At the r2SCAN meta-GGA level, ScCoSi2 [Immm] shows a bare conduction-electron plasma energy E_p of 3.09 eV, a minimum Drude plasma frequency over polarization directions of 2.00 eV, a lowest plasmon frequency of 18.66 eV, a solar absorptance of an opaque sample of 49 %, a luminous transmittance of a 10 nm thick film of 29 % and a spectral width of the indefinite-permittivity range of 0.00 eV.
At the r2SCAN meta-GGA level, orthorhombic K3NaP2O7 [C2221] shows an energy offset between the first and second valence bands of 0.00 eV.